First-principles data

Crystal & Space group & Case & Functional & Mean distance to the nearest neighbour [Å] & Mean distance from the Mg site to its 6 nearest neighbours [Å] \\
\hline
Pb3MgSe2Te2 & R3m, rhombohedral & on the lattice of Pb3CdSe2Te2 & DFT-HSE06 & 3.047 & 2.961 \\